Computed values

triclinic Ni6O7 (space group P-1, no. 2) / r²SCAN / bulk modulus B_0: 182 GPa
double perovskite CuSr2TeO6 / r²SCAN+U / bulk modulus B_0: 134 GPa
monoclinic FeZnO4 (space group P2/c, no. 13) / r²SCAN / bulk modulus B_0: 158 GPa
trigonal Co2Si3 (space group P-3m1, no. 164) / r²SCAN / bulk modulus B_0: 210 GPa
Zr4CuAs (space group I422) / r²SCAN / bulk modulus B_0: 123 GPa
Ta8Os (space group I4/mmm) / r²SCAN+rVV10 / bulk modulus B_0: 228 GPa
monoclinic CoLaN3 (space group P21/c, no. 14) / r²SCAN / bulk modulus B_0: 60 GPa
trigonal Ta2Ca4O9 (space group P-3c1, no. 165) / r²SCAN+rVV10 / bulk modulus B_0: 132 GPa
trigonal Bi2SbTe3 (space group P-3m1, no. 164) / r²SCAN+rVV10 / bulk modulus B_0: 32 GPa
Pt7CdSb2 (space group I4/mmm) / r²SCAN / bulk modulus B_0: 183 GPa
wurtzite-derived MoZn3N4 / r²SCAN+rVV10 / bulk modulus B_0: 165 GPa
tetragonal In4MgSc3 (space group I4/mmm, no. 139) / r²SCAN / bulk modulus B_0: 67 GPa
YRu3B2 (space group P6/mmm) / PBEsol / bulk modulus B_0: 242 GPa
LaMg2Bi2 (space group P-3m1) / r²SCAN+rVV10 / bulk modulus B_0: 47 GPa
MnC6H2O4N2·2H2O (space group P-1) / r²SCAN / bulk modulus B_0: 22 GPa
tetragonal Ga2GeSe (space group I-42d, no. 122) / r²SCAN / bulk modulus B_0: 60 GPa
tetragonal Ca7Sb3N2 (space group I4/mmm, no. 139) / r²SCAN / bulk modulus B_0: 55 GPa
LaMnFeGe2 (space group I-4m2) / r²SCAN / bulk modulus B_0: 86 GPa
hexagonal InPdLa (space group P-62m, no. 189) / r²SCAN+rVV10 / bulk modulus B_0: 84 GPa
monoclinic Mg2B2O5 (space group P21/c, no. 14) / r²SCAN / bulk modulus B_0: 128 GPa
hexagonal Pd3La4Te (space group P63/mmc, no. 194) / r²SCAN+rVV10 / bulk modulus B_0: 64 GPa
trigonal ZnMg2As2 (space group P3m1, no. 156) / r²SCAN / bulk modulus B_0: 63 GPa
orthorhombic Pd3MnGe2 (space group Pnma, no. 62) / r²SCAN / bulk modulus B_0: 141 GPa
orthorhombic SnLa2O5 (space group Pnma, no. 62) / r²SCAN / bulk modulus B_0: 124 GPa
Cu5V2O10 (space group P21/c) / r²SCAN+U / bulk modulus B_0: 58 GPa
YTa7O19 (space group P-6c2) / r²SCAN / bulk modulus B_0: 202 GPa
orthorhombic BiTl2Au (space group Cmcm, no. 63) / r²SCAN+rVV10 / bulk modulus B_0: 28 GPa
rhombohedral Ti2AsTe2 (space group R-3m, no. 166) / r²SCAN+rVV10 / bulk modulus B_0: 44 GPa
monoclinic Mn2La2Si2N (space group C2/m, no. 12) / r²SCAN / bulk modulus B_0: 86 GPa
Li2TeCl6 (space group P-31m) / r²SCAN+rVV10 / bulk modulus B_0: 17 GPa
tetragonal Ti4N5 (space group I4/m, no. 87) / r²SCAN / bulk modulus B_0: 237 GPa
VS2Br2 (space group P-1) / r²SCAN+rVV10 / bulk modulus B_0: 24 GPa